[r²SCAN] Ga₂ZnPt₂Y (#164): electrons per atom (filled shells, Y 4d) = 2.0, band centre from the Fermi level (filled shells, Y 4d) = -2.93 eV, electrons per atom (filled shells, Pt 5d) = 9.0, band centre from the Fermi level (filled shells, Pt 5d) = -3.78 eV, electrons per atom (filled shells, Zn 3d) = 10, band centre from the Fermi level (filled shells, Zn 3d) = -7.82 eV
[r²SCAN+U] Mn₆SrO₁₂ (#12): electrons per atom (filled shells, Mn 3d) = 4.8, band centre from the valence band top (filled shells, Mn 3d) = -5.00 eV, electrons per atom (filled shells, O 2p) = 5.0, band centre from the valence band top (filled shells, O 2p) = -4.38 eV
[r²SCAN+rVV10] C₁₀H₄O₂S₂ (#14): electrons per atom (filled shells, S 3p) = 3.7, band centre from the valence band top (filled shells, S 3p) = -3.25 eV
[r²SCAN] Ni₂Mn₃Y (#65): electrons per atom (filled shells, Y 4d) = 2.3, band centre from the Fermi level (filled shells, Y 4d) = -2.26 eV, electrons per atom (filled shells, Mn 3d) = 5.6, band centre from the Fermi level (filled shells, Mn 3d) = -3.19 eV, electrons per atom (filled shells, Ni 3d) = 8.9, band centre from the Fermi level (filled shells, Ni 3d) = -2.03 eV
[r²SCAN+U] BaCu₂(PO₄)₂·H₂O (#19): electrons per atom (filled shells, Ba 5p) = 6.0, band centre from the valence band top (filled shells, Ba 5p) = -10.24 eV, electrons per atom (filled shells, Cu 3d) = 9.2, band centre from the valence band top (filled shells, Cu 3d) = -3.26 eV, electrons per atom (filled shells, H 1s) = 0.4, band centre from the valence band top (filled shells, H 1s) = -7.33 eV
[r²SCAN] Sr2CuGe2O7 (P-421m): electrons per atom (filled shells, Cu 3d) = 9.2, band centre from the valence band top (filled shells, Cu 3d) = -1.84 eV, electrons per atom (filled shells, Ge 4s) = 0.5, band centre from the valence band top (filled shells, Ge 4s) = -7.77 eV, electrons per atom (filled shells, Ge 4p) = 1.0, band centre from the valence band top (filled shells, Ge 4p) = -4.84 eV
[r²SCAN] Ru₅Sc₂GeB₂ (#127): electrons per atom (filled shells, Ge 4p) = 2.8, band centre from the Fermi level (filled shells, Ge 4p) = -3.90 eV, electrons per atom (filled shells, B 2p) = 2.4, band centre from the Fermi level (filled shells, B 2p) = -3.89 eV
[r²SCAN+U+rVV10] FeCsI₃ (#15): electrons per atom (filled shells, Cs 5p) = 6.0, band centre from the valence band top (filled shells, Cs 5p) = -7.61 eV, electrons per atom (filled shells, Fe 3d) = 6.3, band centre from the valence band top (filled shells, Fe 3d) = -3.91 eV, electrons per atom (filled shells, I 5p) = 5.6, band centre from the valence band top (filled shells, I 5p) = -1.53 eV
[r²SCAN] Cr₃MnTl₃Se₈ (#166): electrons per atom (filled shells, Tl 6s) = 1.8, band centre from the Fermi level (filled shells, Tl 6s) = -5.25 eV, electrons per atom (filled shells, Tl 6p) = 1.0, electrons per atom (filled shells, Mn 3d) = 5.3, band centre from the Fermi level (filled shells, Mn 3d) = -3.60 eV, electrons per atom (filled shells, Cr 3d) = 4.7
[r²SCAN] C14 Laves phase Tc₂Dy: electrons per atom (filled shells, Dy 5d) = 2.2, band centre from the Fermi level (filled shells, Dy 5d) = -2.12 eV, electrons per atom (filled shells, Tc 4d) = 6.1, band centre from the Fermi level (filled shells, Tc 4d) = -2.40 eV
[r²SCAN] Ga₄Co₂Sc₃ (#12): electrons per atom (filled shells, Ga 4p) = 2.6, band centre from the Fermi level (filled shells, Ga 4p) = -2.60 eV
[r²SCAN] Li₄As₂O₇ (#2): electrons per atom (filled shells, As 4s) = 0.5, band centre from the valence band top (filled shells, As 4s) = -7.96 eV, electrons per atom (filled shells, As 4p) = 1.2, band centre from the valence band top (filled shells, As 4p) = -4.19 eV, electrons per atom (filled shells, O 2p) = 5.1, band centre from the valence band top (filled shells, O 2p) = -1.87 eV
[r²SCAN+rVV10] C₈H₂₀BiCuI₅N (#2): electrons per atom (filled shells, Bi 6p) = 2.0, band centre from the valence band top (filled shells, Bi 6p) = -3.66 eV, electrons per atom (filled shells, Cu 3d) = 9.9, band centre from the valence band top (filled shells, Cu 3d) = -1.01 eV, electrons per atom (filled shells, C 2p) = 3.0, band centre from the valence band top (filled shells, C 2p) = -5.83 eV
[r²SCAN] NaN₄H₁₂B (#9): electrons per atom (filled shells, B 2p) = 2.8, band centre from the valence band top (filled shells, B 2p) = -1.33 eV, electrons per atom (filled shells, N 2p) = 3.9, band centre from the valence band top (filled shells, N 2p) = -3.84 eV, electrons per atom (filled shells, H 1s) = 0.6, band centre from the valence band top (filled shells, H 1s) = -4.00 eV
[r²SCAN] Fe₄TiSi₂ (#136): electrons per atom (filled shells, Ti 3d) = 2.9, band centre from the Fermi level (filled shells, Ti 3d) = -1.79 eV, electrons per atom (filled shells, Fe 3d) = 6.8, band centre from the Fermi level (filled shells, Fe 3d) = -2.58 eV, electrons per atom (filled shells, Si 3p) = 3.3, band centre from the Fermi level (filled shells, Si 3p) = -3.96 eV
[r²SCAN] Sn₂AuBa (#15): electrons per atom (filled shells, Ba 5p) = 6.0, band centre from the Fermi level (filled shells, Ba 5p) = -13.85 eV, electrons per atom (filled shells, Au 5d) = 9.7, band centre from the Fermi level (filled shells, Au 5d) = -4.75 eV, electrons per atom (filled shells, Sn 5s) = 1.6, band centre from the Fermi level (filled shells, Sn 5s) = -7.19 eV
[r²SCAN] PdGe₁₃Si₁₇P (#1): electrons per atom (filled shells, Si 3p) = 2.7, band centre from the Fermi level (filled shells, Si 3p) = -4.09 eV, electrons per atom (filled shells, P 3p) = 3.6, band centre from the Fermi level (filled shells, P 3p) = -4.28 eV
[r²SCAN] Mn₂Mo (#194): electrons per atom (filled shells, Mo 4d) = 5.4, band centre from the Fermi level (filled shells, Mo 4d) = -2.28 eV, electrons per atom (filled shells, Mn 3d) = 5.7, band centre from the Fermi level (filled shells, Mn 3d) = -2.91 eV
[r²SCAN] AmNaBO₃ (#12): electrons per atom (filled shells, O 2p) = 4.9, band centre from the Fermi level (filled shells, O 2p) = -6.50 eV
[r²SCAN+U+rVV10] CoCsCl₃ (#194): electrons per atom (filled shells, Cs 5p) = 6.0, band centre from the valence band top (filled shells, Cs 5p) = -6.30 eV, electrons per atom (filled shells, Co 3d) = 7.2, band centre from the valence band top (filled shells, Co 3d) = -2.97 eV, electrons per atom (filled shells, Cl 3p) = 5.7, band centre from the valence band top (filled shells, Cl 3p) = -1.84 eV
[r²SCAN+rVV10] PbOsF7 (P-1): electrons per atom (filled shells, Pb 6s) = 1.9, band centre from the valence band top (filled shells, Pb 6s) = -4.80 eV, electrons per atom (filled shells, Pb 6p) = 0.6, band centre from the valence band top (filled shells, Pb 6p) = -3.68 eV, electrons per atom (filled shells, Os 5d) = 5.0, band centre from the valence band top (filled shells, Os 5d) = -4.33 eV
[r²SCAN+U] MoWGaO₆ (#7): electrons per atom (filled shells, Ga 4s) = 0.5, band centre from the valence band top (filled shells, Ga 4s) = -7.04 eV, electrons per atom (filled shells, Ga 4p) = 0.7, band centre from the valence band top (filled shells, Ga 4p) = -5.46 eV, electrons per atom (filled shells, W 5d) = 3.2, band centre from the valence band top (filled shells, W 5d) = -4.51 eV
[r²SCAN] Al₄CuPt₃Th₂ (#115): electrons per atom (filled shells, Th 6d) = 2.8, band centre from the Fermi level (filled shells, Th 6d) = -2.54 eV, electrons per atom (filled shells, Th 5f) = 0.5, band centre from the Fermi level (filled shells, Th 5f) = -1.94 eV, electrons per atom (filled shells, Pt 5d) = 9.0, band centre from the Fermi level (filled shells, Pt 5d) = -3.97 eV
[r²SCAN] Sr2Pd4Sb3As (P-4m2): electrons per atom (filled shells, Pd 4d) = 9.4, band centre from the Fermi level (filled shells, Pd 4d) = -3.28 eV, electrons per atom (filled shells, Sb 5s) = 1.7, band centre from the Fermi level (filled shells, Sb 5s) = -9.71 eV, electrons per atom (filled shells, Sb 5p) = 3.7, band centre from the Fermi level (filled shells, Sb 5p) = -3.21 eV
[r²SCAN+rVV10] CsCaICl2 (P4/mmm): electrons per atom (filled shells, Cs 5p) = 6.0, band centre from the valence band top (filled shells, Cs 5p) = -6.65 eV, electrons per atom (filled shells, I 5p) = 5.7, band centre from the valence band top (filled shells, I 5p) = -0.72 eV, electrons per atom (filled shells, Cl 3p) = 5.8, band centre from the valence band top (filled shells, Cl 3p) = -1.48 eV
[r²SCAN+rVV10] BaP4Te2 (Pnma): electrons per atom (filled shells, Ba 5p) = 6.0, band centre from the valence band top (filled shells, Ba 5p) = -13.11 eV, electrons per atom (filled shells, P 3p) = 3.4, band centre from the valence band top (filled shells, P 3p) = -4.38 eV, electrons per atom (filled shells, Te 5s) = 1.9, band centre from the valence band top (filled shells, Te 5s) = -10.35 eV
[r²SCAN] Mn2Cu3Sb4 (P63/mmc): electrons per atom (filled shells, Sb 5p) = 3.7, band centre from the Fermi level (filled shells, Sb 5p) = -3.64 eV
[r²SCAN] Bi₂Pd₇Se₂ (#12): electrons per atom (filled shells, Se 4p) = 4.3, band centre from the Fermi level (filled shells, Se 4p) = -4.51 eV
[r²SCAN] KMoO3(IO3) (P21/c): electrons per atom (filled shells, K 3p) = 6.0, band centre from the valence band top (filled shells, K 3p) = -10.63 eV, electrons per atom (filled shells, Mo 4d) = 3.4, band centre from the valence band top (filled shells, Mo 4d) = -3.75 eV, electrons per atom (filled shells, I 5p) = 2.2, band centre from the valence band top (filled shells, I 5p) = -4.69 eV
[r²SCAN] Cs2CuH4F10 (P21/c): electrons per atom (filled shells, Cs 5p) = 6.0, band centre from the valence band top (filled shells, Cs 5p) = -3.99 eV, electrons per atom (filled shells, Cu 3d) = 8.6, band centre from the valence band top (filled shells, Cu 3d) = -4.19 eV, electrons per atom (filled shells, H 1s) = 0.3, band centre from the valence band top (filled shells, H 1s) = -5.48 eV
[r²SCAN+rVV10] InBiSr₂Te₅ (#36): electrons per atom (filled shells, Bi 6s) = 2.0, band centre from the valence band top (filled shells, Bi 6s) = -10.50 eV, electrons per atom (filled shells, Bi 6p) = 2.5, electrons per atom (filled shells, In 5s) = 1.1, band centre from the valence band top (filled shells, In 5s) = -5.93 eV, electrons per atom (filled shells, In 5p) = 1.8
[r²SCAN] AlPd₃Ti₂ (#65): electrons per atom (filled shells, Ti 3d) = 2.8, band centre from the Fermi level (filled shells, Ti 3d) = -1.97 eV, electrons per atom (filled shells, Pd 4d) = 9.2, band centre from the Fermi level (filled shells, Pd 4d) = -4.04 eV, electrons per atom (filled shells, Al 3p) = 2.4, band centre from the Fermi level (filled shells, Al 3p) = -3.95 eV